Simulation summary

crystal & space group & functional & highest polar LO phonon frequency [cm-1] \\
\hline
Co3MnSe4 & P-43m & r2SCAN+U and PBEsol+U & 270 \\